Ni_Al at the Σ5 (310)[001] STGB in L1₂ Al$_{3}$Sc, lowest-energy site, one solute atom per 1.06 nm² by r2SCAN -> nearest Al neighbour distance from the Ni solute 2.42 Å, nearest Sc neighbour distance from the Ni solute 3.18 Å, atomic volume of the Ni solute (Voronoi) 15.0 Å³
Ni_Ir at the Σ5 (310)[001] STGB of CsCl-type IrAl, lowest-energy site, one solute atom per 0.85 nm² by r2SCAN -> nearest Al neighbour distance from the Ni solute 2.44 Å, nearest Ir neighbour distance from the Ni solute 2.54 Å, Bader charge of the Ni solute -0.79 e, on-site moment of the Ni solute by Hirshfeld population analysis 0.00 μ_B, atomic volume of the Ni solute (Voronoi) 13.9 Å³